Within LAK on r²SCAN geometries, an In atom (with a share of the trapped electrons; neighbours O at 2.09, 2.18, 2.23 and 2.28 Å; nearest metal Zn at 2.81 Å; 1.86 Å from the defect) at an O vacancy (charge 0; the missing O was bonded to 2 In and 1 Zn; nearest metals Zn at 1.6 Å, In at 1.9 Å, In at 1.9 Å, Ga at 3.3 Å and Zn at 3.6 Å) in amorphous phase of InGaZnO4 (3 K/ps quench) (remark: such values missed their lab check, which had only other elements; a learned potential made the glass) is found to have a ¹¹⁵In NMR quadrupolar coupling parameter C_Q of 136 MHz and an EFG asymmetry parameter η of 0.89.